LiVTiSe4 (No. 8), (0 1 0) surface, 8.7 Å film by MS-PBEl (remark: doubtful) -> ionization potential (IP) 5.1 eV